single Cs adatom on a defect-free, free-standing h-BN monolayer, adatom at its adsorption site, supercell with 72 sheet atoms; HSE06+rVV10 on r2SCAN+rVV10 geometries; highest occupied molecular orbital (HOMO) energy with respect to the vacuum on the atom's side of the sheet: -2.35 eV; absolute LUMO level on the vacuum scale, atom side: -1.77 eV
one Hf atom on free-standing monolayer 1H-MoS2 with O in place of one S of the upper face, where it lands from above, in a periodic sheet of 81 atoms; HSE06+rVV10 on r2SCAN+rVV10 geometries; highest occupied molecular orbital (HOMO) energy with respect to the vacuum on the atom's side of the sheet: -4.68 eV; absolute LUMO level on the vacuum scale, atom side: -3.92 eV